Simulation summary

r2SCAN gives CuNi6Zn (No. 187) a plasma frequency of 5.25 eV, an rms Fermi velocity ⟨v_F²⟩^(1/2) of 4.10 ×10⁵ m/s, a ρλ of 8.86 ×10⁻¹⁶ Ω m², a smallest principal plasma frequency of 5.08 eV, a maximum plasma energy ħω_p of 5.33 eV and a figure of merit ρλ along the optimal transport axis of 8.74 ×10⁻¹⁶ Ω m².
r²SCAN+rVV10 gives Br6Ge2Mg (No. 12) an effective mass of electrons in the layer plane of 0.36 m₀, a density of states effective mass for electrons of 0.82 m₀, a Nc at 300 K of 1.9e+19 cm^-3, an energy of the next conduction band above the lowest one of 0.31 eV, a hole mass of 1.5 m₀ and an in-plane effective mass of holes of 1.2 m₀.
r²SCAN+U shifted to the HSE06 gap predicts that Ni5O8 (R-3m) has a calculated absorption onset energy minus bandgap of 0.27 eV, a photon energy at which the direct absorption coefficient reaches 10 μm⁻¹ of 2.74 eV, an optical absorption coefficient for vertical transitions at a wavelength of 589 nm of 0.00 per μm and an ideal solar cell efficiency for a 0.5 μm thick absorber with direct absorption only of 14.3 %.
r2SCAN gives Hf2ScZr (No. 160) a ρλ along the worst axis of 17.5 ×10⁻¹⁶ Ω m².
r2SCAN predicts that InTaTi6 (No. 166) has a plasma frequency of 2.40 eV, an rms Fermi velocity ⟨v_F²⟩^(1/2) of 1.97 ×10⁵ m/s, a ρλ of 20.3 ×10⁻¹⁶ Ω m², a smallest principal plasma frequency of 2.13 eV, a maximum plasma energy ħω_p of 2.85 eV and a figure of merit ρλ along the optimal transport axis of 17.8 ×10⁻¹⁶ Ω m².
r2SCAN gives BeO4Y2 (No. 62) a density of states effective mass for electrons of 0.55 m₀, a Nc at 300 K of 1e+19 cm^-3, an energy of the next conduction band above the lowest one of 0.38 eV, a hole mass of 2.7 m₀, a density-of-states mass md* for holes of 3.1 m₀ and a NV (300 K) of 1.4e+20 cm^-3.
r2SCAN gives Ca3Ni7Ga2 (R-3m) a nickel 3d occupation number per atom of 9.0, an EF-referenced center of mass of the occupied Ni 3d partial DOS of -1.68 eV, a gallium 4s occupation number per atom of 1.4, an EF-referenced center of mass of the occupied Ga 4s partial DOS of -6.91 eV, a gallium 4p occupation number per atom of 2.6 and an EF-referenced center of mass of the occupied Ga 4p partial DOS of -3.56 eV.
r2SCAN predicts that In3Mg3Zr2 (No. 47) has a colour parameter L* of 77, a color coordinate a* of -1, a CIE 1976 b* coordinate of 4 and a C* (CIELAB color) of 4.
r2SCAN predicts that C3Ca2 (No. 43) has an effective mass of electrons of 0.69 m₀.
r2SCAN predicts that Ca2GeZn3 (No. 26) has a calculated bandgap energy of 0.00 eV.
r2SCAN gives Nb3PdRh4 (No. 51) a real relative permittivity (n² − k²) at 633 nm of -0.14 and an ε″(633 nm) of 33.
r2SCAN predicts that CuSe2Ti6 (No. 189) has a real relative permittivity (n² − k²) at 633 nm of -1.4 and an ε″(633 nm) of 24.
r²SCAN+rVV10 predicts that AlInP2Se8 (No. 16) (remark: elastically unstable) has an elastic constant C44 of 2.1 GPa, an elastic constant C55 of 8.4 GPa and an elastic constant C66 of -0.8 GPa.
r²SCAN+U+rVV10 predicts that iron(II) perrhenate (No. 12) has a hole eff. mass (b direction) of 1.6 m₀.
r²SCAN+U+rVV10 gives MnAl2Br2Cl6 (C2/m) an elastic constant C11 of 16.7 GPa, an elastic constant C12 of 8.3 GPa, an elastic constant C13 of 5.3 GPa, an elastic constant C22 of 11.0 GPa, an elastic constant C23 of 3.6 GPa and an elastic constant C33 of 42.0 GPa.
r2SCAN gives ScPtCu2 (Pmmn) a Sc 3d PDOS at EF (states/eV/Sc atom) of 0.56, a Pt 5d PDOS at EF (states/eV/Pt atom) of 0.19 and a Cu 3d PDOS at EF (states/eV/Cu atom) of 0.098.
r²SCAN+U predicts that CrFHO (No. 19) has an absolute value of eQV_zz/h at the oxygen nucleus of 4.91 MHz, a maximum oxygen nuclear quadrupole resonance (NQR) frequency of 1.45 MHz, a principal component of the electric field gradient at the hydrogen site of 3.36 ×10²¹ V/m², an EFG asymmetry parameter η at the H site of 0.04, an absolute value of eQV_zz/h at the hydrogen nucleus of 0.232 MHz and a maximum hydrogen nuclear quadrupole resonance (NQR) frequency of 0.177 MHz.
HSE06 predicts that O6PtRbW (No. 74) has a calculated direct band gap of 0.18 eV.
r²SCAN+rVV10 predicts that Rb2HoBiS4 (P2/m) has a me*[010] of 0.23 m₀, an electron effective mass me* at 8° from a of 0.55 m₀ and an electron effective mass along a direction 8° from the reciprocal axis c* of 2.0 m₀.
HSE06 predicts that RhScZn4 (No. 216) has a calculated bandgap energy of 0.55 eV.
r2SCAN gives Ca2Cu4Ge4Y (No. 71) a R at λ = 450 nm of 40 %, a R at λ = 550 nm of 41 %, a R at λ = 633 nm of 43 % and a R at λ = 650 nm of 44 %.
r2SCAN predicts that CoNi2Sc6 (No. 71) has an E_f of -0.26 eV atom⁻¹.
r²SCAN+rVV10 gives As3Ba2O2Sr4 (No. 139) an absolute value of eQV_zz/h at the strontium nucleus of 68.9 MHz, a maximum strontium nuclear quadrupole resonance (NQR) frequency of 11.5 MHz, a principal component of the electric field gradient at the oxygen site of -0.06 ×10²¹ V/m², an EFG asymmetry parameter η at the O site of 0.00, an absolute value of eQV_zz/h at the oxygen nucleus of 0.039 MHz and a maximum oxygen nuclear quadrupole resonance (NQR) frequency of 0.012 MHz.
r2SCAN gives Ca2Bi2O2Se3 (C2/m) (remark: elastically unstable) an elastic constant C46 of -12.0 GPa.
r2SCAN gives Os2Si2Yb (No. 139) a mean Yb Bader volume of 14.8 Å3, a mean Os Bader volume of 21.9 Å3 and a mean Si Bader volume of 12.3 Å3.
r2SCAN gives Hf3N2Sn (No. 194) a volume-specific absorption cross-section σ_abs/V of a small sphere in H₂O (400–700 nm) of 15 μm²/μm³ and a volume-specific absorption cross-section σ_abs/V of a small sphere in H₂O (700–1350 nm) of 3.7 μm²/μm³.
r2SCAN predicts that FeMgRh (No. 129) has a magnetic moment on the magnesium atom of -0.04 μB, a magnetic moment on the iron atom of 3.18 μB and a magnetic moment on the rhodium atom of 0.62 μB.
r2SCAN predicts that HfTa5Nb6 (Immm) has an incompressibility of 176 GPa.
r2SCAN predicts that GdRh3C (Pm-3m) has an elastic constant C11 of 312 GPa, an elastic constant C12 of 159 GPa and an elastic constant C44 of 74.4 GPa.
HSE06 gives F3Ge3O4P (No. 1) a calculated direct band gap of 5.58 eV and a bandgap calculated with spin–orbit coupling (SOC) of 5.31 eV.
r2SCAN predicts that NbPt8Al2 (C2/m) has a niobium 4d occupation number per atom of 4.0, an EF-referenced center of mass of the occupied Nb 4d partial DOS of -3.44 eV, a platinum 5d occupation number per atom of 9.0, an EF-referenced center of mass of the occupied Pt 5d partial DOS of -3.56 eV, an aluminum 3p occupation number per atom of 2.2 and an EF-referenced center of mass of the occupied Al 3p partial DOS of -4.81 eV.
r2SCAN gives CdO11P4 (No. 2) an effective mass of electrons of 0.56 m₀.